First-principles data

With r²SCAN+rVV10, we obtain for a SrWO4 (101)/LiO (0001) junction a work of separation of 1.16 J m-2, a shortest interatomic distance across the interface of 1.81 angstrom and a dipole-induced potential shift at the interface of 0.701 eV.